1. AsSSb$_{2}$Y$_{4}$ [P2/m]: r2SCAN+rVV10 ΔH$_{f}$ -1.7 eV atom⁻¹